First-principles data

According to r2SCAN+rVV10, GeSb2S4 [R-3m] (+0.5% biaxial strain in the (0001) plane) has a mean density of states in a window of roughly ±0.2 eV centred on EF of 0.359 states/eV per atom, a strain energy of 0.558 meV/atom and a half-trace of the in-plane stress tensor (compression negative) of 0.742 GPa.
At the WC level, dihafnium sulfide [P6_3/mmc] shows a mean density of states in a window of roughly ±0.2 eV centred on EF of 0.443 states/eV per atom.
According to PBE, perovskite Ti3AlC has a mean density of states in a window of roughly ±0.2 eV centred on EF of 0.582 states/eV per atom.
At the WC level, Cu3PBi [Pmm2] shows a mean density of states in a window of roughly ±0.2 eV centred on EF of 0.369 states/eV per atom.